Simulation summary

ScAlO₃ (scandium orthoaluminate) (C2/c) by PW91 => formation energy -3.3 eV per atom
Ti-Mo-Al compound TiMoAl₆ (C2/m) by EAM (force field) (remark: doubtful: it relaxed to a cell whose proportions differ from the given one's by over 8%) => volume 17 Å³ per atom
In₂NSb (P4̄m2) by r²SCAN+rVV10 => mean Fermi velocity 5.207 10⁵ m/s
Sc2InGaO6 (R3), +3% uniaxial strain along [1-100] by GGA-PBEsol => volume 11 Å³ per atom